DFT results

Co5RhS8 (F-43m) was studied in r2SCAN, where its Co–S nearest-neighbor distance equals 2.23 Å and its Rh–S nearest-neighbor distance equals 2.27 Å.